{"compound": "diamond cubic Si", "space_group": "Fd-3m", "system": "interstitial Hf, charge 0, spin 1, about C3v symmetry, nucleus: Si with 4 Si at 2.33 to 2.35 Å, 4.54 Å from the atom with the most spin, mean of 6 alike", "method": "HSE06", "remark": "the ground state is unsure; sensitive to the k-mesh", "site spin magnetisation (Voronoi-cell integration) [electrons]": 0.010, "N_s↑ − N_s↓ in the atom's PAW sphere [electrons]": 0.002, "integrated d spin density inside the atomic PAW sphere [electrons]": 0.001}